Calculated properties

Crystal  Case  Method  Remark  Result
SiO2(101) (α-cristobalite, NH2 coverage 4.9 nm⁻²)  tetrakis(ethylmethylamido)hafnium adsorbed, 1.63 nm² periodic slab model  transition-state theory on optB88-vdW//r²SCAN+rVV10  not checked against measurements; the slab has a lower form; the surface is metastable, as it has a lower form  log10 k_des (k_des in s⁻¹) for desorption of the intact molecule at 150 °C 9.2; log10 k_des (k_des in s⁻¹) for desorption of the intact molecule at 250 °C 11.5; log10 k_des (k_des in s⁻¹) for desorption of the intact molecule at 350 °C 13.1
bare Cu(111)  HfCl4 adsorbed on a full inhibitor layer of pinacolborane (bound by HBpin → BC6H12O2* + ½ H2; 2.7 per nm²), 1.48 nm² cell  transition-state theory on optB88-vdW//r²SCAN+rVV10  not checked against measurements; with estimated vibrations  log10 k_des (k_des in s⁻¹) for desorption of the intact molecule at 150 °C 12.4
amorphous HfO2 with 6.7 OH per nm²  tetrakis(dimethylamido)hafnium adsorbed on a full inhibitor layer of isopropanol (bound by iPrOH + OH* → C3H7O* + H2O; 5.0 per nm²), less one molecule per cell,, 1.19 nm² cell  transition-state theory on HSE06-D3(BJ)//r²SCAN+rVV10  not checked against measurements; one patch of a glass that a learned potential made; with estimated vibrations  log10 k_des (k_des in s⁻¹) for desorption of the intact molecule at 150 °C 11.5; log10 k_des (k_des in s⁻¹) for desorption of the intact molecule at 250 °C 13.0
clean W(110)  isopropoxodimethylaluminium adsorbed on a full inhibitor layer of butanethiol (bound by BuSH → C4H9S* + ½ H2; 6.1 per nm²), less one molecule per cell,, 1.48 nm² periodic slab model  transition-state theory on r²SCAN+rVV10  not checked against measurements; the reference layer relaxed to a lower form; with estimated vibrations  log10 k_des (k_des in s⁻¹) for desorption of the intact molecule at 150 °C 12.0
bare TiN(100)  dicobalt hexacarbonyl tert-butylacetylene adsorbed on a full inhibitor layer of butanethiol (bound by BuSH → C4H9S* + ½ H2; 5.6 per nm²), less one molecule per cell,, 1.78 nm² cell  transition-state theory on optB88-vdW//r²SCAN+rVV10  not checked against measurements; its electronic state is in doubt; the reference layer relaxed to a lower form; with estimated vibrations  log10 k_des (k_des in s⁻¹) for desorption of the intact molecule at 150 °C 10.7; log10 k_des (k_des in s⁻¹) for desorption of the intact molecule at 250 °C 12.3